Calculated properties

| Compound | Space group | Case | Theory | Remark | Result |
|---|---|---|---|---|---|
| platinum (Pt) | Fm-3m, No. 225 | diffusion of the Nb_Pt-Vac_Pt complex, fcc | r2SCAN | The lowest form has the vacancy as far from the guest as the definition allows, so they may repel, and be kept together only by the definition | migration barrier for 3D percolation 2.20 eV; maximum E_saddle among steps that move the dopant 2.20 eV; activation energy for diffusion (Ea) 2.74 eV; formation energy of a vacancy 0.58 eV; vacancy–solute binding energy (positive values indicate attraction) 0.04 eV |
| Ba4MnTaO8 (010) | Cmmm, No. 65 | Ba2O2-terminated, with MnTaO4 beneath, from the bulk band edges | HSE06 | - | ionization energy 3.04 eV |